formula; space group; case; functional; calculated band-gap energy [eV]; experiment
PbO2; #58; (100)-oriented surface, 12.5 Å thick film; rev-vdW-DF2; 0.29; bulk PbO2 (β, P42/mnm): optical gap 1.7 eV